{"compound": "titanium niobium oxide (Ti3NbO8)", "space_group": "Cmc21", "method": "r²SCAN+U", "ΔHf [eV per atom]": -3.1}
{"compound": "Ta-Ni-Cu compound TaNi6Cu5", "space_group": "P2/m", "method": "r2SCAN", "ΔHf [eV per atom]": 0.0}
{"compound": "Zr-Nb-Ga compound Zr2NbGa", "space_group": "P4/mmm", "method": "r2SCAN", "ΔHf [eV per atom]": -0.3}
{"compound": "Rh2Pd13", "space_group": "P-1", "method": "r2SCAN", "ΔHf [eV per atom]": 0.0}
{"compound": "Sb3Sc4Te", "space_group": "Cmmm", "method": "r²SCAN+rVV10", "ΔHf [eV per atom]": -1.2}
{"compound": "Hf-Ta-Zn compound Hf2TaZn", "space_group": "P4/mmm", "method": "r2SCAN", "ΔHf [eV per atom]": -0.1}
{"compound": "Rb4H4Te2O10·10H2O", "space_group": "P-1", "method": "r2SCAN", "ΔHf [eV per atom]": -1.2}
{"compound": "Hf3NiIr2Ga2Al", "space_group": "Amm2", "method": "r2SCAN", "ΔHf [eV per atom]": -0.9}
{"compound": "Al2CaO6Te", "space_group": "C2/c", "method": "r2SCAN", "ΔHf [eV per atom]": -2.6}
{"compound": "MnOSe6Y4", "space_group": "P63mc", "method": "r2SCAN", "ΔHf [eV per atom]": -2.2}
{"compound": "ordered K1.5Na0.5MgCl4", "space_group": "P-3m1", "method": "r²SCAN+rVV10", "ΔHf [eV per atom]": -2.2}
{"compound": "Sc-Co-Ga compound Sc8CoGa3", "space_group": "P63mc", "method": "r2SCAN", "ΔHf [eV per atom]": -0.5}
{"compound": "BaMn3Ge2", "space_group": "P63/mmc", "method": "r2SCAN", "ΔHf [eV per atom]": -0.4}
{"compound": "C9H14CdN3NaO10", "space_group": "P-1", "method": "r²SCAN+rVV10", "ΔHf [eV per atom]": -0.8}
{"compound": "Ti3Au4In", "space_group": "P4/mmm", "method": "r2SCAN", "ΔHf [eV per atom]": -0.4}
{"compound": "Y-Ta-Pd compound Y2TaPd9", "space_group": "P4/mmm", "method": "r2SCAN", "ΔHf [eV per atom]": -0.8}
{"compound": "Ti-Mo-Al compound Ti3MoAl2", "space_group": "P-3m1", "method": "r2SCAN", "ΔHf [eV per atom]": -0.4}
{"compound": "yttrium iridium telluride (Y6IrTe2)", "space_group": "P-62m", "method": "r²SCAN+rVV10", "ΔHf [eV per atom]": -1.0}
{"compound": "AlB2LuO6", "space_group": "R-3", "method": "r2SCAN", "ΔHf [eV per atom]": -3.1}
{"compound": "Ba8SrMg2", "space_group": "C2/m", "method": "r2SCAN", "ΔHf [eV per atom]": 0.0}
{"compound": "Ni-Sn compound NiSn", "space_group": "P6/mmm", "method": "r2SCAN", "ΔHf [eV per atom]": -0.2, "experimental value": "NiSn (phase not stated): formation enthalpy = -62.7 kJ/mol (298 K)"}
{"compound": "potassium copper uranium chloride (K2CuUCl8)", "space_group": "P2/m", "method": "r²SCAN+U", "ΔHf [eV per atom]": -1.8}
{"compound": "scandium palladium boride (Sc2Pd6B)", "space_group": "R-3m", "method": "r2SCAN", "ΔHf [eV per atom]": -0.8}
{"compound": "Ba2S2Se2Ta", "space_group": "I4/mmm", "method": "r²SCAN+rVV10", "ΔHf [eV per atom]": -1.9}